Calculated properties

## yttrium-doped wurtzite AlN (25% of cation sites), stress-free, one quasi-random Al36Y12N48 cell
r²SCAN+rVV10 results
remark: this method missed its lab check
high-frequency relative permittivity ε$_∞$ perpendicular to c: 4.96
ε$_∞$,∥: 5.05